1. α-cristobalite SiO2(101) with a single-silanol density of 4.9 nm⁻², band of the bend of NH bonded to Hf and N (mixed with the Hf-N stretch of NH bonded to Hf and N; the lower in wavenumber of 2 such; one mode per cell) at the reacting site after the step O-HfCl3* + N2H4 → O-HfCl2(NHNH2)* + HCl (earlier: HfCl4 binds at O-H and loses Cl as HCl), 1.6 nm² supercell: r2SCAN+rVV10 (remark: the product may have lower forms; less sure, as it couples to atoms that were held) share of the named motion in the band 51 %
2. otherwise H-covered Si(110), band of the torsion of SiH bonded to Si (mixed with the bend of H bonded to two Si; one mode per cell) at the reacting site after the step SiH2CH3* → SiH* + CH4(g) (at two bonded surface atoms (Si-SiH2CH3 and Si-H)), 1.3 nm² cell: r2SCAN+rVV10 (remark: the product may have lower forms) share of the named motion in the band 46 %